Computed values

When ordered In$_{0.375}$Al$_{0.125}$Ga$_{0.5}$As (Pm, monoclinic) is calculated with LDA, the excess enthalpy over a mechanical mixture of Amm2 In$_3$Ga$_5$As$_8$ and Amm2 In$_3$Al$_5$As$_8$ is 0.314 meV atom⁻¹.
We ran r2SCAN+D3(BJ) on a neutral Cs-site vacancy in cesium hexaiodostannate double perovskite (36-atom supercell) (remark: doubtful) and found that its net magnetic moment of the simulation cell (spin only) is 0.993 μB.
We ran revTPSS on the (10-10) surface of AlGaN2 (R-3m) (5.1 Å film) and found that its work function φ is 3.96 eV.
When a thin film exposing the (110) face of IrV (ca. 8 Å thick) is calculated with r2SCAN, the electronic density of states near the Fermi level (within about 0.2 eV) is 1.247 states/eV per atom.